[LAK on r2SCAN+rVV10 geometries] Sb-substituted 2H-WSe2 (P63/mmc, 1% of Se replaced, N_Sb = 3.2×10²⁰ cm⁻³), bulk layered crystal, periodic array of neutral dopants, at the undoped r2SCAN+rVV10 lattice, no spin-orbit coupling (remark: the same calculation in HSE06 missed its lab check; the sampled k-points may miss some valleys): optical effective mass (undoped host with as many holes in jellium) = 0.828 m_e, unscreened plasma energy (undoped host with as many holes in jellium) = 0.733 eV
[TASK on r2SCAN geometries] c-Si (Fd-3m) containing 1.5×10²¹ Be atoms per cm³ on lattice sites (3.12 at.%), periodic array of neutral dopants, at the undoped r2SCAN lattice, no spin-orbit coupling (remark: the same calculation in HSE06 missed its lab check): optical effective mass (undoped host with as many holes in rigid bands) = 0.402 m_e, unscreened plasma energy (undoped host with as many holes in rigid bands) = 3.26 eV
[r²SCAN] germanium-doped c-BN (F-43m) (Ge on 1.56% of B sites, 1.3×10²¹ Ge atoms per cm³), periodic array of neutral dopants, at the undoped r2SCAN lattice, no spin-orbit coupling (remark: the same calculation in HSE06 missed its lab check): optical effective mass (undoped host with as many electrons in rigid bands) = 0.417 m_e, unscreened plasma energy (undoped host with as many electrons in rigid bands) = 2.10 eV
[LAK on r2SCAN+rVV10 geometries] Ta-substituted 2H-MoS2 (P63/mmc, 3.12% of Mo replaced, N_Ta = 5.8×10²⁰ cm⁻³), bulk layered crystal, periodic array of neutral dopants, at the undoped r2SCAN+rVV10 lattice, no spin-orbit coupling (remark: the same calculation in HSE06 missed its lab check): optical effective mass (undoped host with as many holes in rigid bands) = 0.836 m_e, unscreened plasma energy (undoped host with as many holes in rigid bands) = 0.975 eV